Relaxed structures from a DFT study of SiH3 adsorbed on Co/Si-terminated CoSi(100) precovered with 3.4 CO per nm²

They can include metastable forms and reference structures, such as a clean host or a free molecule. Learned potentials proposed many of the starting structures, and made any amorphous part.

A slab (C4Co48H3O4Si49), relaxed in rev-vdW-DF2 with the first 48 atoms held:
108
Lattice="12.4992 0 0 -3.1248 9.3744 0 0 0 22.5" pbc="T T F"
Co 0 2.219 6
Co 6.25 2.219 6
Co 3.125 5.344 6
Co 9.374 5.344 6
Co 0 8.469 6
Co 6.25 8.469 6
Si 0.983 0 6.055
Si 7.232 0 6.055
Si 4.107 3.125 6.055
Si 10.357 3.125 6.055
Si 0.983 6.25 6.055
Si 7.232 6.25 6.055
Si 4.687 0.58 6.874
Si 10.937 0.58 6.874
Co 2.468 1.562 6.929
Co 8.718 1.562 6.929
Si 1.562 3.704 6.874
Si 7.812 3.704 6.874
Co -0.657 4.687 6.929
Co 5.593 4.687 6.929
Si -1.562 6.829 6.874
Si 4.687 6.829 6.874
Co 2.468 7.812 6.929
Co 8.718 7.812 6.929
Co 4.687 2.468 8.21
Co 10.937 2.468 8.21
Co 1.562 5.593 8.21
Co 7.812 5.593 8.21
Co -1.562 8.718 8.21
Co 4.687 8.718 8.21
Si 0.58 1.562 8.264
Si 6.829 1.562 8.264
Si 3.704 4.687 8.264
Si 9.954 4.687 8.264
Si 0.58 7.812 8.264
Si 6.829 7.812 8.264
Co 5.344 0 9.139
Co 11.594 0 9.139
Si 3.125 0.983 9.084
Si 9.374 0.983 9.084
Co 2.219 3.125 9.139
Co 8.469 3.125 9.139
Si 0 4.107 9.084
Si 6.25 4.107 9.084
Co -0.906 6.25 9.139
Co 5.344 6.25 9.139
Si 3.125 7.232 9.084
Si 9.374 7.232 9.084
Co 0.009 2.223 10.423
Co 6.244 2.221 10.444
Co 3.136 5.339 10.423
Co 9.388 5.328 10.409
Co 0.015 8.473 10.423
Co 6.269 8.48 10.421
Si 0.985 0.002 10.489
Si 7.237 0.02 10.49
Si 4.112 3.115 10.519
Si 10.36 3.125 10.5
Si 7.238 6.247 10.481
Si 0.984 6.258 10.48
Si 4.708 0.591 11.312
Si 10.955 0.561 11.3
Co 2.483 1.553 11.334
Si 1.575 3.682 11.303
Si 7.828 3.69 11.3
Co -0.659 4.685 11.347
Si -1.558 6.804 11.297
Si 4.709 6.833 11.271
Co 2.459 7.826 11.324
Co 8.733 7.775 11.29
Co 8.718 1.568 11.359
Co 5.593 4.685 11.351
Co 10.994 2.46 12.614
Co 1.595 5.59 12.587
Co 7.869 5.575 12.591
Co -1.54 8.678 12.599
Co 4.727 8.704 12.582
Co 4.763 2.464 12.778
Si 3.706 4.691 12.772
Si 0.588 7.729 12.846
Si 6.86 7.779 12.844
Si 0.615 1.514 12.891
Si 6.874 1.481 12.9
Si 9.978 4.629 12.885
Si 3.16 0.818 13.394
Si 0.107 4.009 13.447
Si 3.208 7.133 13.393
Si 9.427 7.162 13.434
Co 8.46 9.293 13.409
Si 9.484 0.887 13.47
Co 2.263 3.022 13.513
Si 6.34 4.052 13.458
Co 5.367 6.175 13.52
Co 8.484 3.004 13.564
Co -0.876 6.102 13.564
Co 2.228 9.214 13.562
Si 3.969 2.901 15.001
H 2.243 3.187 15.076
C 5.567 6.425 15.247
C 8.533 3.092 15.314
C -0.798 6.257 15.308
C 2.409 9.108 15.307
H 4.391 4.133 15.736
H 4.121 1.797 15.992
O 5.72 6.635 16.372
O 2.564 9.002 16.448
O 8.558 3.167 16.467
O -0.731 6.378 16.455

A slab (C4Co48H3O4Si49), relaxed in rev-vdW-DF2 with the first 48 atoms held:
108
Lattice="12.4992 0 0 -3.1248 9.3744 0 0 0 22.5" pbc="T T F"
Co 0 2.219 6
Co 6.25 2.219 6
Co 3.125 5.344 6
Co 9.374 5.344 6
Co 0 8.469 6
Co 6.25 8.469 6
Si 0.983 0 6.055
Si 7.232 0 6.055
Si 4.107 3.125 6.055
Si 10.357 3.125 6.055
Si 0.983 6.25 6.055
Si 7.232 6.25 6.055
Si 4.687 0.58 6.874
Si 10.937 0.58 6.874
Co 2.468 1.562 6.929
Co 8.718 1.562 6.929
Si 1.562 3.704 6.874
Si 7.812 3.704 6.874
Co -0.657 4.687 6.929
Co 5.593 4.687 6.929
Si -1.562 6.829 6.874
Si 4.687 6.829 6.874
Co 2.468 7.812 6.929
Co 8.718 7.812 6.929
Co 4.687 2.468 8.21
Co 10.937 2.468 8.21
Co 1.562 5.593 8.21
Co 7.812 5.593 8.21
Co -1.562 8.718 8.21
Co 4.687 8.718 8.21
Si 0.58 1.562 8.264
Si 6.829 1.562 8.264
Si 3.704 4.687 8.264
Si 9.954 4.687 8.264
Si 0.58 7.812 8.264
Si 6.829 7.812 8.264
Co 5.344 0 9.139
Co 11.594 0 9.139
Si 3.125 0.983 9.084
Si 9.374 0.983 9.084
Co 2.219 3.125 9.139
Co 8.469 3.125 9.139
Si 0 4.107 9.084
Si 6.25 4.107 9.084
Co -0.906 6.25 9.139
Co 5.344 6.25 9.139
Si 3.125 7.232 9.084
Si 9.374 7.232 9.084
Co 0.014 2.227 10.421
Co 6.242 2.22 10.444
Co 3.135 5.326 10.422
Co 9.388 5.342 10.415
Co 0.024 8.47 10.425
Co 6.259 8.477 10.422
Si 0.987 0.01 10.48
Si 7.234 0.005 10.497
Si 4.108 3.115 10.524
Si 10.364 3.132 10.489
Si 0.986 6.248 10.483
Si 7.235 6.255 10.486
Si 4.704 0.582 11.305
Si 10.958 0.571 11.29
Co 2.48 1.553 11.328
Co 8.713 1.57 11.346
Si 1.579 3.682 11.312
Si 7.829 3.694 11.295
Si -1.546 6.805 11.287
Si 4.696 6.83 11.29
Co 2.485 7.787 11.288
Co 8.704 7.817 11.335
Co -0.657 4.684 11.351
Co 5.592 4.685 11.355
Co 10.989 2.44 12.596
Co 1.599 5.593 12.598
Co 7.869 5.57 12.593
Co -1.551 8.671 12.568
Co 4.73 8.71 12.621
Co 4.77 2.49 12.77
Si 3.702 4.709 12.806
Si 0.61 1.505 12.877
Si 6.876 1.5 12.887
Si 9.985 4.615 12.866
Si 0.6 7.744 12.856
Si 6.855 7.756 12.852
Si 3.156 0.805 13.381
Si 9.463 0.887 13.431
Si 9.447 7.125 13.423
Si 3.175 7.193 13.433
Co 2.175 9.306 13.414
Co 2.257 3.021 13.524
Si 0.103 4.007 13.453
Si 6.352 4.05 13.456
Co 5.375 6.156 13.534
Co 8.509 2.997 13.567
Co -0.885 6.116 13.561
Co 8.495 9.241 13.564
Si 4.005 2.786 14.989
H 2.313 3.147 15.101
C 11.731 0.004 15.31
C 8.59 3.126 15.313
C -0.765 6.269 15.304
C 5.519 6.395 15.265
H 4.515 3.965 15.761
H 4.157 1.626 15.927
O 5.642 6.604 16.395
O 11.812 0.113 16.457
O 8.658 3.237 16.461
O -0.682 6.382 16.45

A slab (C4Co48H3O4Si49), relaxed in rev-vdW-DF2 with the first 48 atoms held:
108
Lattice="12.4992 0 0 -3.1248 9.3744 0 0 0 22.5" pbc="T T F"
Co 0 2.219 6
Co 6.25 2.219 6
Co 3.125 5.344 6
Co 9.374 5.344 6
Co 0 8.469 6
Co 6.25 8.469 6
Si 0.983 0 6.055
Si 7.232 0 6.055
Si 4.107 3.125 6.055
Si 10.357 3.125 6.055
Si 0.983 6.25 6.055
Si 7.232 6.25 6.055
Si 4.687 0.58 6.874
Si 10.937 0.58 6.874
Co 2.468 1.562 6.929
Co 8.718 1.562 6.929
Si 1.562 3.704 6.874
Si 7.812 3.704 6.874
Co -0.657 4.687 6.929
Co 5.593 4.687 6.929
Si -1.562 6.829 6.874
Si 4.687 6.829 6.874
Co 2.468 7.812 6.929
Co 8.718 7.812 6.929
Co 4.687 2.468 8.21
Co 10.937 2.468 8.21
Co 1.562 5.593 8.21
Co 7.812 5.593 8.21
Co -1.562 8.718 8.21
Co 4.687 8.718 8.21
Si 0.58 1.562 8.264
Si 6.829 1.562 8.264
Si 3.704 4.687 8.264
Si 9.954 4.687 8.264
Si 0.58 7.812 8.264
Si 6.829 7.812 8.264
Co 5.344 0 9.139
Co 11.594 0 9.139
Si 3.125 0.983 9.084
Si 9.374 0.983 9.084
Co 2.219 3.125 9.139
Co 8.469 3.125 9.139
Si 0 4.107 9.084
Si 6.25 4.107 9.084
Co -0.906 6.25 9.139
Co 5.344 6.25 9.139
Si 3.125 7.232 9.084
Si 9.374 7.232 9.084
Co 0.013 2.224 10.42
Co 6.268 2.22 10.417
Co 9.372 5.331 10.435
Co 3.136 5.35 10.42
Co 0.008 8.471 10.422
Co 6.259 8.469 10.423
Si 0.986 0 10.499
Si 7.234 0.014 10.481
Si 4.112 3.133 10.483
Si 10.359 3.134 10.501
Si 7.235 6.231 10.506
Si 0.987 6.257 10.491
Si 4.699 0.56 11.29
Si 10.957 0.578 11.278
Co 2.459 1.567 11.348
Co 8.721 1.574 11.341
Si 1.584 3.693 11.292
Si 7.828 3.709 11.31
Co -0.656 4.691 11.34
Co 5.606 4.68 11.325
Si -1.547 6.812 11.305
Si 4.696 6.806 11.302
Co 8.738 7.765 11.309
Co 2.455 7.812 11.352
Co 4.719 2.431 12.58
Co 10.996 2.472 12.617
Co 1.62 5.567 12.597
Co -1.512 8.694 12.623
Co 4.697 8.712 12.577
Co 7.887 5.593 12.738
Si 6.814 7.838 12.728
Si 6.84 1.483 12.846
Si 0.617 1.509 12.903
Si 3.742 4.636 12.873
Si 9.99 4.617 12.898
Si 0.608 7.733 12.885
Si 3.203 0.88 13.433
Si 9.474 0.888 13.438
Si 0.101 4.01 13.427
Si 6.283 3.967 13.401
Si 3.226 7.133 13.45
Si 9.459 7.177 13.445
Co 8.45 9.311 13.371
Co 5.39 6.154 13.519
Co 2.264 3.001 13.564
Co 8.456 2.986 13.554
Co -0.866 6.097 13.566
Co 2.237 9.239 13.571
Si 7.156 6.191 14.949
H 5.411 6.345 15.078
C 5.474 0.023 15.314
C 8.578 2.875 15.305
C 2.373 3.148 15.308
C -0.842 6.21 15.314
H 7.508 7.518 15.573
H 7.451 5.171 15.995
O 5.561 0.151 16.459
O 8.669 2.774 16.453
O 2.457 3.269 16.453
O -0.824 6.297 16.467

A slab (C4Co48H3O4Si49), relaxed in rev-vdW-DF2 with the first 48 atoms held:
108
Lattice="12.4992 0 0 -3.1248 9.3744 0 0 0 22.5" pbc="T T F"
Co 0 2.219 6
Co 6.25 2.219 6
Co 3.125 5.344 6
Co 9.374 5.344 6
Co 0 8.469 6
Co 6.25 8.469 6
Si 0.983 0 6.055
Si 7.232 0 6.055
Si 4.107 3.125 6.055
Si 10.357 3.125 6.055
Si 0.983 6.25 6.055
Si 7.232 6.25 6.055
Si 4.687 0.58 6.874
Si 10.937 0.58 6.874
Co 2.468 1.562 6.929
Co 8.718 1.562 6.929
Si 1.562 3.704 6.874
Si 7.812 3.704 6.874
Co -0.657 4.687 6.929
Co 5.593 4.687 6.929
Si -1.562 6.829 6.874
Si 4.687 6.829 6.874
Co 2.468 7.812 6.929
Co 8.718 7.812 6.929
Co 4.687 2.468 8.21
Co 10.937 2.468 8.21
Co 1.562 5.593 8.21
Co 7.812 5.593 8.21
Co -1.562 8.718 8.21
Co 4.687 8.718 8.21
Si 0.58 1.562 8.264
Si 6.829 1.562 8.264
Si 3.704 4.687 8.264
Si 9.954 4.687 8.264
Si 0.58 7.812 8.264
Si 6.829 7.812 8.264
Co 5.344 0 9.139
Co 11.594 0 9.139
Si 3.125 0.983 9.084
Si 9.374 0.983 9.084
Co 2.219 3.125 9.139
Co 8.469 3.125 9.139
Si 0 4.107 9.084
Si 6.25 4.107 9.084
Co -0.906 6.25 9.139
Co 5.344 6.25 9.139
Si 3.125 7.232 9.084
Si 9.374 7.232 9.084
Co 0.015 2.228 10.428
Co 6.26 2.228 10.423
Co 3.14 5.343 10.418
Co 9.381 5.347 10.419
Co 0.014 8.483 10.416
Co 6.268 8.46 10.411
Si 0.988 0.016 10.496
Si 7.235 0.003 10.478
Si 4.104 3.123 10.512
Si 10.36 3.128 10.495
Si 7.236 6.248 10.498
Si 0.988 6.257 10.479
Si 4.7 0.561 11.31
Si 10.949 0.569 11.302
Co 8.729 1.53 11.288
Si 1.576 3.693 11.31
Si 7.821 3.683 11.303
Co -0.67 4.701 11.343
Si -1.55 6.82 11.287
Si 4.71 6.812 11.287
Co 2.472 7.813 11.324
Co 8.714 7.818 11.338
Co 2.467 1.545 11.401
Co 5.593 4.684 11.365
Co 4.701 2.416 12.61
Co 10.968 2.45 12.612
Co 1.608 5.612 12.579
Co 7.862 5.582 12.616
Co -1.518 8.678 12.586
Co 4.75 8.698 12.577
Si 0.593 1.506 12.869
Si 6.848 1.512 12.861
Si 3.723 4.618 12.878
Si 9.982 4.628 12.889
Si 0.6 7.764 12.855
Si 6.85 7.756 12.859
Si 9.426 0.924 13.424
Co 8.449 3.04 13.412
Si 0.07 4.046 13.435
Si 3.225 7.121 13.407
Si 9.462 7.136 13.426
Co 2.155 3.11 13.515
Si 6.339 3.994 13.476
Co 2.305 9.207 13.529
Si 3.221 0.824 13.579
Co -0.88 6.137 13.561
Co 5.365 6.13 13.554
Co 8.485 9.223 13.569
H 2.214 3.487 15.06
C -0.738 6.3 15.3
C 5.48 6.267 15.3
C 8.419 9.245 15.32
C 2.446 9.301 15.271
Si 2.541 1.903 15.507
H 1.348 1.446 16.272
H 3.677 2.203 16.428
O -0.626 6.438 16.442
O 5.561 6.384 16.446
O 2.556 9.358 16.42
O 8.344 9.244 16.473
